Calculated properties

r2SCAN predicts that a neutral O vacancy in CaMg3O4 [Cmmm] has a change of the net moment by a vacancy of 0.00 μB.
r2SCAN+rVV10 predicts that a neutral V_Cu center in orthorhombic CuGaTeSe [#24] has a change of the net moment by a vacancy of 0.00 μB.
r2SCAN gives a neutral V_N center in cubic InTi7N8 [#225] a change of the net moment by a vacancy of 0.00 μB.
r2SCAN gives a neutral Zn vacancy in stannite Cu2ZnSiTe4 [I-42m] a change of the net moment by a vacancy of 0.00 μB.
r2SCAN gives a neutral V_Fe center in orthorhombic FeB2 [#59] a change of the net moment by a vacancy of 0.16 μB.
r2SCAN+rVV10 gives a neutral V_Br center in rhombohedral La6SbBr8 [#148] a change of the net moment by a vacancy of 0.00 μB.
r2SCAN predicts that a neutral V_Fe center in orthorhombic Fe5Ir3 [#65] has a change of the net moment by a vacancy of -2.25 μB.
r2SCAN predicts that a neutral Te vacancy in Cu2ZnSiTe2S2 [C2] has a change of the net moment by a vacancy of 0.00 μB.
r2SCANh gives a neutral V_O center in perovskite DyFeO3 (remark: 4f moments left out) a change of the net moment by a vacancy of 0.00 μB.
r2SCAN+rVV10 predicts that a neutral Mg vacancy in Mg2CdTe3 [Cc] has a change of the net moment by a vacancy of 0.00 μB.
r2SCAN predicts that a neutral V_Zn center in orthorhombic CsPrZnTe3 [#63] (remark: 4f moments left out) has a change of the net moment by a vacancy of 0.00 μB.
r2SCAN gives a neutral V_O center in cubic Ca6Al7O16 [#220] a change of the net moment by a vacancy of 0.00 μB.
r2SCAN gives a neutral V_O center in trigonal PdAs2O6 [#162] a change of the net moment by a vacancy of 0.00 μB.
r2SCAN gives a neutral V_C center in monoclinic UHfNb2C4 [#10] a change of the net moment by a vacancy of 2.05 μB.
r2SCAN+D4 gives a neutral Te vacancy in GeSiTe3 [P-31m] a change of the net moment by a vacancy of 0.00 μB.
r2SCAN gives a neutral N vacancy in U3Zr5N8 [R-3m] a change of the net moment by a vacancy of 1.25 μB.